Bi$_2$SrO$_4$ [#12], Cd at the Bi position (site 1 of 2), 1 in 8 / rVV10 / net spin magnetisation per cell: 1 μ_B / largest atomic spin magnetic moment: 0.435 μ_B
(110) AuSn surface [#221], 14.8 Å film / HSE06 hybrid DFT / N(E) within ~0.2 eV of E$_F$: 0.338 states/eV per atom
In2Te5 [Cmc21] / HSE06+D3 / theoretical density: 5.781 g/cm^3 / mean nearest-neighbour distance: 2.802 Å / a-axis lattice constant: 4.307 Å / b-axis length: 16.76 Å / unit-cell parameter c: 13.81 Å / average bond length from In to its 4 closest atoms: 2.819 Å
Ru3Co2Rh3 [Pmm2] / GGA-PBEsol / N(E) within ~0.4 eV of E$_F$: 1.277 states/eV per atom / spin polarization P close to the Fermi level: 1.42 % / largest atomic spin magnetic moment: 1.233 μ_B / energy of mixing ΔE$_{mix}$ (reference states: Ru$_3$Rh$_5$ and Ru$_3$Co$_5$, both in space group Pmm2): 24.32 meV atom⁻¹
PtB [I4/mmm], (100) surface, 3.8 Å film / r²SCAN+D3(BJ)-ATM+SOC / vacuum work function: 5.12 eV
Al$_5$NP$_4$ [#82] / GGA-PBEsol / ΔH$_f$: -0.68 eV atom⁻¹
MgNi2Te3 [P6322] / WC / shear sound speed (polycrystalline): 1.963 km s⁻¹ / Debye temperature derived from elastic moduli: 239.9 K
(010) CuPd$_3$Fe surface [#63], 8.9 Å film / HSE06 hybrid DFT / N(E) within ~0.2 eV of E$_F$: 0.253 states/eV per atom / spin polarization P close to the Fermi level: -32.35 % / largest atomic spin magnetic moment: 3.812 μ_B
ZnPd$_9$Zr$_2$ [#123] / HSE06 hybrid DFT / N(E) within ~0.4 eV of E$_F$: 0.288 states/eV per atom
(100) CuAgCs$_2$Br$_6$ surface [#139], 14.8 Å film / HSE06 hybrid DFT / calculated electronic band gap: 1.10 eV
Bi$_2$Sc$_6$SbSe$_3$ [#12] / r²SCAN+D3(BJ)+SOC / N(E) within ~0.4 eV of E$_F$: 0.488 states/eV per atom / energy of mixing ΔE$_{mix}$ (reference states: Sc$_2$BiSe and Sc$_2$SbSe, both in space group R$\bar{3}$m): 0.741 meV atom⁻¹
Al$_6$CuTi [#65], neutral Ti vacancy, 32-atom cell, from the pure elements / BEEF-vdW (remark: doubtful: it includes the strain energy of another functional's geometry) / formation energy: 2.43 eV
CuYMg [#12], Sn at the Mg position, 1 in 12 / HSE06 hybrid DFT / substitutional energy: -1.11 eV
ZrSc$_6$S$_8$ [#225], neutral N interstitial, 30-atom cell, from the pure elements / GGA-PBEsol / formation energy: 1.33 eV
Heusler AlCo$_2$Ti [#225], Rh at the Co position, 1 in 16 / GGA-PBEsol / substitutional energy: -0.58 eV
Ga$_2$Pd$_3$Ba [#191], Zn at the Pd position, 1 in 18 / HSE06 hybrid DFT / substitutional energy: 1.76 eV
Sr2LuNbO6 [P21/c], neutral Lu vacancy, 40-atom cell, from the pure elements / r2SCAN meta-GGA / formation energy: 14.10 eV
Al$_2$GaB$_2$As$_5$ [#160] / GGA-PBEsol / ΔH$_f$: -0.05 eV atom⁻¹
PdSiS$_2$Se [#12], Bi at the Se position, 1 in 6 / HSE06 hybrid DFT (remark: doubtful) / calculated largest spacing between adjacent energy levels near the Fermi level: 0.924 eV
BiYO$_2$I$_2$ [#99] / BEEF-vdW / ΔH$_f$: -1.99 eV atom⁻¹
PbMg$_2$F$_6$ [#162] / GGA-PBEsol / calculated largest spacing between adjacent energy levels near the Fermi level: 5.108 eV / calculated energy gap between occupied and unoccupied states: 5.108 eV
(110) In$_3$P$_2$Sb surface [#36], 4.2 Å film / GGA-PBEsol / surface energy: 0.44 J/m2
IrCuK$_2$H$_6$ [#164], neutral Cu vacancy, 60-atom cell, from the pure elements / r²SCAN+D3(BJ)-ATM (remark: doubtful: the cell's symmetry or starting geometry may have kept it from a lower structure) / formation energy: 1.00 eV
(10$\bar{1}$0) PbAgCe surface [#186], 8.4 Å film / r2SCAN meta-GGA / N(E) within ~0.2 eV of E$_F$: 2.338 states/eV per atom / spin polarization P close to the Fermi level: 86.55 % / largest atomic spin magnetic moment: 0.811 μ_B